Computed values

Ba2Sb3As (Pm)
functional: r2SCAN+rVV10
energy of formation: -0.91 eV/atom

cubic Al1 Co8 Ge8 Ta7 (F$\bar{4}$3m)
functional: r2SCAN
energy of formation: -0.39 eV/atom

tetragonal As4 Cu1 Ga1 Si2 (I$\bar{4}$)
functional: r2SCAN+rVV10
energy of formation: -0.20 eV/atom

trigonal Ag3 Al3 Zn5 (P3m1)
functional: r2SCAN
energy of formation: -0.01 eV/atom

ZnGaGeN3 (C2221)
functional: HSE06
energy of formation: -0.34 eV/atom

HgInO2 (R-3m)
functional: r2SCAN
energy of formation: -1.11 eV/atom

CaHgPo2 (R-3m)
functional: r2SCAN+rVV10
energy of formation: -0.65 eV/atom

monoclinic As2 Ba2 Cd1 (Pm)
functional: r2SCAN
energy of formation: -1.12 eV/atom

trigonal Al3 Cu1 Ru1 (P3m1)
functional: r2SCAN
energy of formation: -0.46 eV/atom

monoclinic Al1 Ga1 I4 (C2/c)
functional: r2SCAN
energy of formation: -0.60 eV/atom

monoclinic Li8 N12 W6 Zr1 (C2/m)
functional: r2SCAN
energy of formation: -0.95 eV/atom

Mg2OsH6 (Fm-3m)
functional: r2SCAN
energy of formation: -0.40 eV/atom

monoclinic Al1 Ba1 O6 Ti1 Y1 (Pc)
functional: r2SCAN
energy of formation: -3.46 eV/atom

orthorhombic Al1 B6 Li1 Y1 (Pmma)
functional: r2SCAN
energy of formation: -0.42 eV/atom

tetragonal Cd3 Nb1 Zr2 (P4/mmm)
functional: r2SCAN
energy of formation: -0.05 eV/atom

orthorhombic S4 Tc1 V1 (Pbcm)
functional: r2SCAN+rVV10
energy of formation: -0.96 eV/atom

monoclinic K18 Pr16 S32 Se3 (P2)
functional: r2SCAN+rVV10
energy of formation: -2.04 eV/atom

orthorhombic Mo1 Ta3 Tc3 (Cmmm)
functional: r2SCAN
energy of formation: -0.47 eV/atom

orthorhombic Ge15 S8 Se28 Si3 (P222)
functional: HSEsol
energy of formation: -0.34 eV/atom

beta-indium(III) iodide
functional: r2SCAN
energy of formation: -0.62 eV/atom
lab value: formation enthalpy -236 kJ/mol, or -0.6115 eV/atom (298 K)

rhombohedral Sn1 Te3 Zr1 (R$\bar{3}$)
functional: HSE06
energy of formation: -0.64 eV/atom

ScTaOs2 (Fm-3m)
functional: r2SCAN
energy of formation: -0.61 eV/atom

LiReC (F-43m)
functional: r2SCAN
energy of formation: 0.47 eV/atom

rhombohedral Ga1 In1 Se2 (R3m)
functional: r2SCAN+rVV10
energy of formation: -0.64 eV/atom

K2NaFeF6 (Fm-3m)
functional: r2SCAN
energy of formation: -2.96 eV/atom

monoclinic Al1 Ga1 N3 Sc1 (Cc)
functional: r2SCAN
energy of formation: -1.36 eV/atom

orthorhombic Br4 O2 Os2 Tl1 (Cmmm)
functional: r2SCAN+rVV10
energy of formation: -0.49 eV/atom

monoclinic Bi1 P1 Pb2 Sn2 Te4 (Cm)
functional: r2SCAN
energy of formation: -0.26 eV/atom

tetragonal Ga2 In1 Li1 (P4/mmm)
functional: r2SCAN
energy of formation: -0.14 eV/atom

trigonal Bi2 Ca1 Li2 (P$\bar{3}$m1)
functional: r2SCAN
energy of formation: -0.54 eV/atom

orthorhombic Nb2 O6 Ta1 Y1 (C222$_1$)
functional: r2SCAN
energy of formation: -2.99 eV/atom

tetragonal Be5 Cu2 Ni5 Zn2 (P4mm)
functional: r2SCAN
energy of formation: -0.35 eV/atom